First-principles data

| crystal | symmetry | system | theory | result |
|---|---|---|---|---|
| Li5AuO2Te | P4/mmm, #123 | - | DFT-PBEsol | bulk modulus 47 GPa |
| PbCdSnS3 | P3m1, #156 | +1.5% (0001) biaxial strain | vdW-DF3-opt1 | calculated band gap 0.36 eV |